DFT results

beta-Ga2O3 (C2/m), C on O's site next to Hf on Ga's site, charge -1, at a 6-fold site of Ga and a 4-fold site of O, C1 symmetry by RPBE at r2SCAN's lattice -> average distance between the defect C atom and 2 neighboring Ga atoms 1.888 angstrom